DFT results

- Cd1 Mg1 Se1 Te1 in #9: PBEsol longitudinal speed of sound in a polycrystal 3.622 km/s, transverse speed of sound in a polycrystal 1.710 km/s, elastic Debye temperature 183.9 K
- Ti3AlC in Pm-3m: MACE-MPA-0 (machine-learned potential) longitudinal speed of sound in a polycrystal 8.041 km/s, transverse speed of sound in a polycrystal 4.538 km/s, elastic Debye temperature 618.7 K
- Al2 As4 B4 P1 Sb1 in #8: PBEsol longitudinal speed of sound in a polycrystal 6.586 km/s, transverse speed of sound in a polycrystal 3.939 km/s, elastic Debye temperature 508.1 K
- Nb1 Ru1 Ta1 W1 in #216: PET-MAD-S 1.6 (machine-learned potential) longitudinal speed of sound in a polycrystal 4.745 km/s, transverse speed of sound in a polycrystal 2.595 km/s, elastic Debye temperature 339.6 K
- Cs2HgF6 in Fm-3m: SevenNet-0 (machine-learned potential) longitudinal speed of sound in a polycrystal 2.011 km/s, transverse speed of sound in a polycrystal 1.096 km/s, elastic Debye temperature 127.7 K
- Co7Pt3 in C2/m: PBEsol longitudinal speed of sound in a polycrystal 5.342 km/s, transverse speed of sound in a polycrystal 2.860 km/s, elastic Debye temperature 415.6 K
- Ga3 Ni4 Sc4 Si1 in #10: PBEsol longitudinal speed of sound in a polycrystal 6.086 km/s, transverse speed of sound in a polycrystal 3.416 km/s, elastic Debye temperature 464.1 K
- MgRuRhSi in F-43m: SevenNet-l3i5 (machine-learned potential) longitudinal speed of sound in a polycrystal 5.684 km/s, transverse speed of sound in a polycrystal 2.507 km/s, elastic Debye temperature 353.6 K
- Al5 Co2 Cu2 Ru1 in #38: r2SCAN longitudinal speed of sound in a polycrystal 6.658 km/s, transverse speed of sound in a polycrystal 3.824 km/s, elastic Debye temperature 545.5 K
- V5InBC in Imm2: PBEsol longitudinal speed of sound in a polycrystal 6.811 km/s, transverse speed of sound in a polycrystal 3.531 km/s, elastic Debye temperature 511.6 K
- Li4Hf3TiRh4Pb4 in P-43m: PBEsol longitudinal speed of sound in a polycrystal 4.213 km/s, transverse speed of sound in a polycrystal 2.211 km/s, elastic Debye temperature 289.0 K
- L12 FeNi3: r2SCAN longitudinal speed of sound in a polycrystal 6.263 km/s, transverse speed of sound in a polycrystal 3.419 km/s, elastic Debye temperature 512.8 K; vs experimental value: FeNi3 (phase not stated): Debye temperature 400 K (calorimetric, approximate value, specific heat)
- Cu1 Mo1 Ti2 in #225: EAM (force field) longitudinal speed of sound in a polycrystal 5.346 km/s, transverse speed of sound in a polycrystal 2.712 km/s, elastic Debye temperature 359.6 K
- Nb1 Ta1 V1 W9 in #44: PBEsol longitudinal speed of sound in a polycrystal 5.169 km/s, transverse speed of sound in a polycrystal 2.737 km/s, elastic Debye temperature 363.6 K
- Co1 Rh1 Ti1 Zn1 in #216: PET-OMat-S (machine-learned potential) longitudinal speed of sound in a polycrystal 5.751 km/s, transverse speed of sound in a polycrystal 2.983 km/s, elastic Debye temperature 419.8 K
- C2 Sc3 Y3 in #5: HSE06 longitudinal speed of sound in a polycrystal 5.498 km/s, transverse speed of sound in a polycrystal 3.238 km/s, elastic Debye temperature 378.2 K
- Ag1 Co1 Nb1 Ni3 in #160: PBEsol longitudinal speed of sound in a polycrystal 6.122 km/s, transverse speed of sound in a polycrystal 3.301 km/s, elastic Debye temperature 476.4 K
- Fe2 Ge1 Hf1 in #225: PBEsol longitudinal speed of sound in a polycrystal 5.608 km/s, transverse speed of sound in a polycrystal 3.107 km/s, elastic Debye temperature 439.6 K
- B1 scandium monophosphide: r2SCAN longitudinal speed of sound in a polycrystal 7.640 km/s, transverse speed of sound in a polycrystal 4.565 km/s, elastic Debye temperature 564.8 K
- Os1 Ru1 Zr8 in #2: PBEsol longitudinal speed of sound in a polycrystal 4.726 km/s, transverse speed of sound in a polycrystal 2.467 km/s, elastic Debye temperature 302.8 K
- Ga2In8AsP3Sb6 in Pm: PET-MAD-S 1.6 (machine-learned potential) longitudinal speed of sound in a polycrystal 3.898 km/s, transverse speed of sound in a polycrystal 2.108 km/s, elastic Debye temperature 224.9 K
- lacunar spinel V4GeSe8: PET-OMat-S (machine-learned potential) longitudinal speed of sound in a polycrystal 3.792 km/s, transverse speed of sound in a polycrystal 1.923 km/s, elastic Debye temperature 233.6 K
- H6 K2 Pd1 in #225: r2SCAN longitudinal speed of sound in a polycrystal 3.578 km/s, transverse speed of sound in a polycrystal 2.029 km/s, elastic Debye temperature 272.7 K
- Ag1 Pd4 Sn1 in #146: PBEsol longitudinal speed of sound in a polycrystal 4.526 km/s, transverse speed of sound in a polycrystal 2.063 km/s, elastic Debye temperature 276.8 K